* InAs, Ca-on-In substitution: r2SCAN+rVV10 Bader charge on Ca for defect charge state q = 0 1.42 e, Bader charge on Ca for defect charge state q = -1 1.41 e